Simulation summary

Within ωB97X-D3(BJ), gaseous TeH(NHtBu)⁻ (doublet, in loosely held pieces, anion of: (tert-butylamido)hydridotellurium) is found to have a Hirshfeld charge of the tellurium atom of -0.73 e and a Hirshfeld ρ$_s$(Te) of 0.00.